formula  symmetry  system  functional  result
Ag₂GeS₃  Cmc2₁, orthorhombic  -  at 0 K, r²SCAN  maximum rij^S 4.90 pm/V; highest clamped EO figure of merit n³r 98.1 pm/V; maximum clamped electro-optic figure of merit n³r/ε (ε along the field) 9.84 pm/V
MgZnO2  R-3m  -  r²SCAN  atomic volume 10 Å3/atom
AlIr₂Ge₂  P3m1, trigonal  -  r²SCAN+rVV10  elastic shear modulus 69 GPa; Young's modulus (Y) 185 GPa
Al₃GaCaON₄  R3m, rhombohedral  -  r²SCAN  high-frequency dielectric constant ε∞ (r2SCAN) 4.39
Hf₃ScN₄  Pm-3m, cubic  -  r²SCAN  vF (rms) 10.65 10⁵ m/s; Drude plasma frequency for E ∥ a 8.01 eV; plasma frequency along the b axis 8.01 eV; plasma frequency for light polarized along c 8.01 eV
Sn₂Rh₃Ge  P-6, hexagonal  (10-10) surface  r²SCAN  surface formation energy 1.4 J/m2
AgAlSi2As4  I-4  (121) surface  r²SCAN  surface formation energy 0.7 J/m2
Cs3Rb5(SH)4I4  R3m  -  G0W0@r²SCAN, before the exciton  calculated G0W0 band gap without excitonic effects 6.06 eV